First-principles data

## cleavage of the In–O bond by aqueous F⁻ in the InF2(H2O)-OIn(OH)2(H2O) cluster model of In2O3, 3 further explicit waters, etchant at 1 mol/L, a path on which the metal first binds the new group
PBE0-D3(BJ)/SMD//B3LYP-D4 results
remark: this method missed its lab check; includes the metal's uptake of water; the metal may hold too few waters; forms with a further bridge, which can be much lower, were left out
complexation free energy at 25 °C (reactant complex minus separated reactants): -42.1 kJ/mol
ΔG of TS1 for In-F bond formation at 25 °C with respect to the separate reactants: -14.4 kJ/mol
relative free energy of the pre-cleavage intermediate carrying a new non-aqua ligand on the metal (25 °C, sum of isolated reactants set to zero): -59.1 kJ/mol
Gibbs free energy of TS2 (In–O bond cleavage) relative to the separated reactants at 25 °C: -10.6 kJ/mol
ΔG(separated reactants → product complex) at 25 °C: -15.3 kJ/mol

## the reaction CCC* → C2* + C* on Si-terminated TaSi2(10-12)
RPBE//rev-vdW-DF2 results
remark: the surface itself rearranges
intrinsic activation energy of the surface step, from the adsorbed reactant: 1.95 eV

## a-InGaZnO (In:Ga:Zn = 5:1:3), O atom (bonded to 1 Ga and 2 Zn; 3.34 Å from the defect) at an O vacancy (charge +2; the missing O was bonded to 1 In, 1 Ga and 2 Zn; nearest metals Zn at 2.0 Å, Zn at 2.3 Å, In at 2.6 Å, Ga at 2.9 Å and Ga at 3.2 Å)
HSE06 on r2SCAN geometries results
remark: such values missed their lab check; a learned potential made the glass; includes a lasting rearrangement of the glass
oxygen-17 quadrupolar coupling C_Q: 3.68 MHz

## amorphous In-Zn mixed oxide with a molar In-to-Zn ratio of 1:1, O atom (of a hydroxyl; neighbours In at 2.12 Å (which has 5 O), In at 2.18 Å (5 O); H at 0.978 Å; 0.98 Å from the defect) at an O vacancy holding two H (charge +2; as one H on metal and a hydroxyl; the missing O was bonded to 3 In and 1 Zn; nearest metals Zn at 1.9 Å, In at 2.2 Å, In at 2.2 Å, In at 2.7 Å and Zn at 3.3 Å)
HSE06 on r2SCAN geometries results
remark: such values missed their lab check; a learned potential made the glass; the structure isn't a minimum in HSE06; the sign means little, as η is near 1
oxygen-17 quadrupolar coupling C_Q: -5.59 MHz
electric-field-gradient (EFG) asymmetry η: 0.90

## a-InGaZnO (In:Ga:Zn = 5:1:6), O atom (neighbours Ga at 1.86 Å (which has 4 O), Zn at 1.96 Å (4 O), In at 2.15 Å (5 O), Zn at 2.29 Å (4 O); 2.83 Å from the defect) at an O vacancy (charge +2; the missing O was bonded to 1 In, 1 Ga and 2 Zn; nearest metals In at 2.2 Å, Zn at 2.6 Å, Zn at 2.8 Å, Ga at 2.9 Å and Zn at 3.0 Å)
HSE06 ΔSCF on r2SCAN geometries results
remark: not checked against measurements; a learned potential made the glass; the structure isn't a minimum in HSE06; without the cell's charged background, about 0.2 eV higher per unit of positive charge
oxygen 1s core-level binding energy minus its mean value in the film without defects: 0.78 eV

## a-InGaZnO (In:Ga:Zn = 3:1:2), In atom (bonded to 6 O; 3.27 Å from the defect) at interstitial H (charge -1; as H on metal; nearest metals Zn at 1.7 Å, In at 1.9 Å, Ga at 2.4 Å, Zn at 3.2 Å and In at 3.3 Å)
r2SCAN results
remark: not checked against measurements; a learned potential made the glass; usually not the lowest form at this charge; without the cell's charged background, about 0.2 eV higher per unit of positive charge; with the core hole its sign may differ
initial-state In 1s core-level binding energy shift relative to the In average in the defect-free film: 0.26 eV
ΔE_B(In 1s, initial state) with respect to the same site in the defect-free cell: 0.16 eV

## one ruthenium atom incorporated on the titanium sublattice of Ti5Si3 at 1.1 Å below the Si/Ti-terminated (0001) face
BEEF-vdW on rescaled rev-vdW-DF2 geometries results
remark: the same calculation in rev-vdW-DF2 missed its lab check on pure metals
energy to replace one titanium atom with ruthenium using the elemental solids as reservoirs: -0.23 eV
segregation energy relative to the equivalent site 3.8 Å below the surface (negative if this site is favored): -0.06 eV

## TiO2:Al,F (α-PbO2 structure, 2 Al_Ti and 2 F_O per cell of 8 f.u.), lowest arrangement found, stress-free, space group P1
r2SCAN+rVV10 results
remark: not checked against measurements; the α-PbO2-type cell's phonons weren't tested
shortest unit-cell edge: 4.485 Å
second-largest lattice parameter: 4.861 Å
maximum cell edge length, max(a, b, c): 5.447 Å
V per formula unit: 29.68 Å³
largest displacement magnitude u_max from ideal positions: 0.18 Å

## H_i in a-In-Ga-Zn-O (In:Ga:Zn = 1:2:1), mean over sites
HSE06 (relaxed in HSE06) results
remark: a learned potential made the glass; not checked against measurements; the RPA puts such levels lower in energy; some of its traps are shallow in r2SCAN, and may ionise in a larger cell
transition level (+/-) below E_c: -0.47 eV
(+1/-1) charge transition level below the conduction band minimum, after any downhill hop in each charge state: -0.48 eV

## gas-phase oxidative addition Ru(C2H5)Cp(CO) + SiH2Cl2 → RuH(SiHCl2)(C2H5)Cp(CO)
ωB97M-V//ωB97X-D3(BJ) results
remark: this method missed its lab check on activation energies
enthalpic barrier at 298 K from infinitely separated reactants along the singlet reaction path: 40.5 kJ/mol

## cubic zirconium(III) nitride (ZrN) (No. 225), Si diffusion by exchange with a vacancy, on Zr's site, paired with a vacancy of Zr
optB86b-vdW on r2SCAN geometries results
remark: not checked against measurements; activation energies built on it missed their lab check
activation energy for migration in three dimensions: 4.00 eV
peak energy of the highest impurity–vacancy exchange step, measured from the most strongly bound impurity–vacancy pair: 1.24 eV

## interstitial H near the Si0.5Ge0.5/Si(001) heterointerface, Si0.5Ge0.5 coherent with the Si substrate, 4.1 Å into the Si from interface 1, bonded to 2 Si at charge +1, bonded to 1 Si at charge -1
HSE06 results
remark: one site in one model; a metastable level; this method missed its lab check
E_t − E_v (+1/0), Si0.5Ge0.5: 0.41 eV
distance below the Si0.5Ge0.5 CBM of the Fermi level at which charge states +1 and 0 have equal formation energy: 0.33 eV
(+1/0) charge transition level above the Si VBM: 0.92 eV
E_CBM(Si) − ε(+1/0): 0.20 eV
E_t − E_v (0/-1), Si0.5Ge0.5: 0.13 eV
distance below the Si0.5Ge0.5 CBM of the Fermi level at which charge states 0 and -1 have equal formation energy: 0.61 eV

## gaseous Mo(NH2)4
PBE0-D3(BJ) results
Mo-N bond distance, center to ligand: 1.925 Å
IAO charge on the central Mo: 1.24 e
Q_Bader of the central Mo: 1.99 e

## InGaZnO4 in the amorphous phase, H atom (neighbours In at 1.78 Å (which has 4 O), In at 2.17 Å (5 O); nearest O at 2.44 and 2.71 Å) at an O vacancy holding two H (charge 0; as two H on metals; the missing O was bonded to 1 In, 1 Ga and 1 Zn; nearest metals Ga at 1.9 Å, Zn at 2.3 Å, In at 2.5 Å, Ga at 2.8 Å and Ga at 3.1 Å)
HSE06 on r2SCAN geometries results
remark: such values missed their lab check, which had only other elements; a learned potential made the glass; includes a lasting rearrangement of the glass
²H NMR quadrupolar coupling parameter C_Q: 0.058 MHz
electric-field-gradient (EFG) asymmetry η: 0.12

## α-cristobalite SiO2 (101) with a trimethylsiloxy grafting density of 2.4 nm⁻² and a surface OH density of 2.4 nm⁻², C atom (in C2H6N; bonded to 3 H and N; C-N 1.47 Å; one of 2 alike) of reacted Sn(NMe2)4 (split into C4H12N2Sn (with no bond to the surface), C2H6N (on Si) and C3H9N (with CH3 from the slab, with no bond to the surface)), coverage 0.61 per nm²
PBEsol ΔSCF on r2SCAN+rVV10 geometries results
remark: not checked against measurements; one of several forms of this termination; other products may be lower
C 1s core-level shift relative to C bonded to 3 H and N in gas-phase Sn(NMe2)4: -1.38 eV

## gas-phase dissociative ionization e⁻ + HfMeCl → HfMe + Cl⁺ + 2 e⁻
B2GP-PLYP-D3(BJ)//ωB97X-D3(BJ) results
remark: not checked against measurements
thermochemical reaction threshold ΔE(0 K): 18.10 eV

## a 6-atom Ir cluster on bare wurtzite ZnO(10-10), lowest form found, unreacted with the surface
r2SCAN+rVV10 results
remark: this method missed its lab check; a larger cell may hold a lower, longer shape; rests on an intact structure that is metastable against reacting with the surface; the flat form isn't level
cluster binding energy per atom vs. separated adatoms on the surface (positive = bound): 2.36 eV
dissociation energy for loss of one atom as an isolated adatom: 2.94 eV
energy per atom relative to the bulk metal: 2.46 eV
average energy per atom needed to remove all atoms of the cluster from the surface to vacuum as free atoms: 5.12 eV
dissociation energy into adsorbed 4-atom and 2-atom clusters: 3.28 eV
dissociation energy into adsorbed 3-atom and 3-atom clusters: 3.09 eV

## amorphous Al2O3 with 7.2 OH/nm², reaction O-H* + MoF6 → O-MoF5* + HF at a full inhibitor layer of ethanol (bound by EtOH + OH* → C2H5O* + H2O; 5.4 per nm²), less one molecule per cell,, 1.11 nm² cell
r2SCAN+rVV10 results
remark: one patch of a glass that a learned potential made; the slab has a lower form
q_B(reacting O, TS) from Bader charge analysis: -1.36 e
q_B(reacting H, TS) from Bader charge analysis: 0.67 e
q_B(reacting Mo, TS) from Bader charge analysis: 3.08 e
q_B(reacting F, TS) from Bader charge analysis: -0.71 e

## reaction MoI2* + H* → MoI* + HI* on Si-terminated tetragonal MoSi2(112)
RPBE//rev-vdW-DF2 results
remark: this method puts whole depositions too far uphill
energy change of the surface reaction, each species adsorbed on its own: 1.78 eV

## β-Si3N4(0001) with surface densities of 6.0 nm⁻² for NH2 and 6.0 nm⁻² for NH, band of the antisymmetric N-H stretch of hydrogen-bonded NH2 bonded to Si (one mode per cell) at the reacting site after the step N-H* + HfCp(NMe2)3 → N-Hf(C5H5)(NMe2)2* + HNMe2, 1.5 nm² cell
rev-vdW-DF2 results
remark: the product may have lower forms
mean bond length ⟨r⟩ of the stretching bonds: 1.022 Å

## isolated neutral Cl–Cu atom pair, lowest electronic state found, classical scattering by the repulsive part of the potential, by centre-of-mass energy
scalar-relativistic r2SCAN results
remark: not checked against measurements
transport cross-section σ_tr at E = 100 eV: 2.97 Å²
transport cross-section σ_tr at E = 300 eV: 1.80 Å²
transport cross-section σ_tr at E = 1000 eV: 0.963 Å²
transport cross-section σ_tr at E = 3000 eV: 0.459 Å²

## wurtzite ZnO with Li on 16.7% of the cation sites and B on 16.7% of the cation sites, stress-free, one quasi-random Zn32Li8B8O48 cell
r2SCAN results
remark: not checked against measurements
cell length a: 3.144 Å
cell parameter c: 5.025 Å

## the reaction Zn(Me-amd)(C2H5)* → Zn(C2H5)* + Me-amd* on Ir(111), Me-amd: N,N'-dimethylacetamidinate
r2SCAN+rVV10//rev-vdW-DF2 results
remark: the same calculation in rev-vdW-DF2 missed its lab check; no saddle was found on the path
activation energy along the proposed path, from the adsorbed reactant: 0.16 eV
E_max of the proposed path vs. gas-phase reactant: -3.45 eV

## Cu2O(100) with 5.6 bridging OH per nm² (a model of copper's native oxide), reaction RuCpEt(CO)2 → Ru(C5H5)Et(CO)* + CO (RuCpEt(CO)2 = dicarbonyl(cyclopentadienyl)(ethyl)ruthenium), 1.43 nm² cell
r2SCAN+rVV10 results
d(Ru–O) of the new bond in the product: 2.22 Å